Simulation summary

[DFT-HSE06] monoclinic In4SiO8 (C2/m), 16 GPa: calculated bandgap energy = 3.23 eV